RPBE//rev-vdW-DF2 run on atomic Cl adsorbed on Ni-terminated δ-Ni2Si(100) (axes b < a < c) precovered with 15.3 Si per nm², 1.05 nm² cell (remark: the same calculation in rev-vdW-DF2 missed its lab check on clean surfaces) finished: binding energy to the surface (negative if bound) = -3.13 eV, adsorption energy relative to that on the clean surface (positive = destabilized) = -0.05 eV